{"compound": "WHf2VC4", "space_group": "Pmmm, orthorhombic", "method": "MACE-MPA-0 (machine-learned potential)", "remark": "without LO-TO splitting", "highest phonon wavenumber at q = 0 (without LO–TO splitting) [cm-1]": 722}
{"compound": "Au3RbSi", "space_group": "R3m, rhombohedral", "system": "(11-20) in-plane biaxial strain of +1.5%", "method": "DFT (r2SCAN)", "lowest optical phonon frequency at Γ (imaginary shown as negative) [cm-1]": 47.08}
{"compound": "strontium thioaluminate", "space_group": "I422, tetragonal", "method": "PBEsol+SOC", "remark": "doubtful", "hole effective mass mh* harmonically averaged over directions [m0]": 1.333}
{"compound": "Ag4Cu4Ge", "space_group": "I4/mmm, tetragonal", "method": "SevenNet-0 (machine-learned potential)", "Debye temperature (elastic) [K]": 198.1}
{"compound": "InCd2PN4", "space_group": "Pmn21, orthorhombic", "method": "DFT (r2SCAN)", "formation energy [eV per atom]": -0.21}
{"compound": "V2ZrN", "space_group": "P4/nmm, tetragonal", "method": "WC", "electronic density of states near the Fermi level (within about 0.2 eV) [states/eV per atom]": 0.845}
{"compound": "AgLiPd2Nb2", "space_group": "Amm2, orthorhombic", "method": "r²SCAN+D3(BJ)-ATM", "V/N [Å^3/atom]": 15.8}
{"compound": "HfNBr", "space_group": "Pmmn", "method": "vdW-DF2", "calculated band gap Eg [eV]": 2.26}
{"compound": "CdSnBr6", "space_group": "R-3", "method": "hybrid DFT (HSE06)", "lowest optical phonon frequency at Γ (imaginary shown as negative) [cm-1]": 37.95}
{"compound": "BiYNa2Te4", "space_group": "P2/m, monoclinic", "system": "(100) in-plane biaxial strain of -1%", "method": "DFT (r2SCAN)", "calculated band gap Eg [eV]": 1.79}
{"compound": "PbZrCaO5", "space_group": "P-1, triclinic", "system": "uniaxial [100] strain of -1.2%", "method": "DFT (r2SCAN)", "energy relative to the unstrained structure [meV/atom]": 0.886, "uniaxial stress σ (positive in tension) [GPa]": -1.669}
{"compound": "γ'-MoC", "space_group": "P63/mmc", "method": "DFT-LDA", "V/N [Å^3/atom]": 10.1}
{"compound": "MgBaSe2", "space_group": "P63/mmc, hexagonal", "method": "hybrid DFT (HSE06)", "formation energy [eV per atom]": -1.73}
{"compound": "Al4In2N3P3", "space_group": "P3m1, trigonal", "method": "r²SCAN-L", "formation energy [eV per atom]": -0.54}
{"compound": "BeLiP", "space_group": "P4/nmm, tetragonal", "system": "[001] axis strained by +1.5%, remaining dimensions unchanged", "method": "DFT-LDA", "hole effective mass mh* harmonically averaged over directions [m0]": 0.355}
{"compound": "palladium diphosphide", "space_group": "C2/c, monoclinic", "system": "[001] axis strained by -2.4%, remaining dimensions unchanged", "method": "GW (G0W0 from r²SCAN)", "calculated band gap Eg [eV]": 0.71, "experiment": "unstrained PdP2 (C2/c): band gap 0.65 eV"}
{"compound": "TiAl2", "space_group": "P6222", "method": "DFT (r2SCAN)", "ρ_calc [g/cm³]": 3.387, "nearest-neighbor distance averaged over all atoms [Å]": 2.709, "length of lattice vector a [Å]": 4.976, "unit-cell parameter c [Å]": 6.985, "mean distance between the aluminum site and the 10 closest atoms [Å]": 2.826, "experiment": "TiAl2 (I41/amd): density 3.512 g/cm³ (X-ray density)"}
{"compound": "wurtzite cadmium(II) selenide", "system": "(11-20) in-plane biaxial strain of -0.8%", "method": "DFT (r2SCAN)", "lowest optical phonon frequency at Γ (imaginary shown as negative) [cm-1]": 33.02, "κl,avg (300 K) [W/m-K]": 7.665, "κph(300 K) perpendicular to the c axis [W/m-K]": 7.551, "c-axis lattice thermal conductivity at room temperature [W/m-K]": 7.894, "orientation-averaged phonon thermal conductivity at room temperature for isotopically pure material [W/m-K]": 7.879, "experiment": "unstrained CdSe (hexagonal, point group 6mm, P63mc): thermal conductivity 6.2 W/(m K) (single crystal, in the basal plane, 293 K), thermal conductivity 6.9 W/(m K) (single crystal, along c, 293 K); unstrained CdSe (wurtzite, P63mc): thermal conductivity 0.09 W/(cm K) (300 K)"}
{"compound": "Hf2AgNi3Al2", "space_group": "P-4m2", "method": "HISS+SOC", "V/N [Å^3/atom]": 14.7}
{"compound": "GaB2NAs2", "space_group": "P3m1, trigonal", "method": "HSE12", "V/N [Å^3/atom]": 13.0}
{"compound": "AlPt6Mg", "space_group": "P4/mmm, tetragonal", "method": "hybrid DFT (HSE06)", "electronic density of states near the Fermi level (within about 0.2 eV) [states/eV per atom]": 0.566}
{"compound": "Hg4S2SeTe", "space_group": "I-42m", "system": "on the lattice of Cd4S2SeTe", "method": "M06-SX", "calculated band gap Eg [eV]": 0.15}
{"compound": "AlGaN2", "space_group": "I-42d, tetragonal", "method": "SCAN", "calculated band gap Eg [eV]": 3.49}
{"compound": "Au5Pt", "space_group": "C2/m, monoclinic", "system": "under 4 GPa", "method": "DFT (r2SCAN)", "longest Pt–neighbour distance in the first coordination sphere [Å]": 2.919, "volume change [%]": -2.228}
{"compound": "Lu2In3Ga3N8", "space_group": "P3m1", "method": "hybrid DFT (HSE06)", "calculated band gap Eg [eV]": 1.59}
{"compound": "Y4FeRuNi2", "space_group": "I4/mmm", "method": "MS-B86bl", "electronic density of states near the Fermi level (within about 0.2 eV) [states/eV per atom]": 0.406}
{"compound": "InPdTi", "space_group": "Cmcm, orthorhombic", "method": "HISS", "total magnetic moment per atom [Bohr magnetons per atom]": 0.32}
{"compound": "RhIr2Ta3Zr6", "space_group": "Cmmm, orthorhombic", "system": "(100) in-plane biaxial strain of +0.75%", "method": "DFT (PBEsol)", "V/N [Å^3/atom]": 18.6}
{"compound": "CuAgAu", "space_group": "I4mm, tetragonal", "method": "AM05", "V/N [Å^3/atom]": 15.1}
{"compound": "CrGeN2", "space_group": "P63/mmc, hexagonal", "method": "SCAN", "electronic density of states near the Fermi level (within about 0.2 eV) [states/eV per atom]": 0.341}
{"compound": "Hf3ZnAl2", "space_group": "P4/mmm", "method": "DFT (r2SCAN)", "V/N [Å^3/atom]": 18.3}
{"compound": "AlNiRuTi", "space_group": "F-43m, cubic", "method": "hybrid DFT (HSE06)", "remark": "without LO-TO splitting", "highest phonon wavenumber at q = 0 (without LO–TO splitting) [cm-1]": 327}